Computed values

| compound | symmetry | system | method | remark | result |
|---|---|---|---|---|---|
| BaZnSn2 | C2/c | Cu substituting for Zn, 1 in 8 | r2SCAN+D3(BJ) | - | substitutional energy 0.10 eV |
| La2MnIr3Si4 | C222 | Al substituting for Si (site 3 of 3), 1 in 12 | DFT (PBEsol) | - | substitutional energy 0.99 eV |
| VFeGa | - | (110)-oriented slab, around 10 angstroms thick, outermost gallium swapped out for aluminum | r2SCAN meta-GGA | doubtful | work function Φ 4.62 eV |
| Mg₃ZnIn₂ | P4/mmm, no. 123 | V(In)⁰, 24-atom supercell | MS-B86bl | - | DOS within ~0.4 eV of E_F 0.391 states/eV per atom |
| SbAsTe3 | C2/m | sheet, 2 layers | HSE03 | - | CBM depth below vacuum 4.24 eV |
| AgAlSe₂O₈ | C2/m, no. 12 | - | HSE06 hybrid DFT | - | average distance d_avg from Se to the 4 nearest atoms 1.638 angstrom |
| Ge₂Si (100) surface | C2, no. 5 | H-terminated 8.3 Å slab | HISS | - | ionization potential 5.66 eV |
| GeSiC₃ | Cm, no. 8 | Sn(C) (site 6 of 6), substituted fraction x = 1/18 | SCAN+rVV10 | - | DOS within ~0.4 eV of E_F 0.100 states/eV per atom |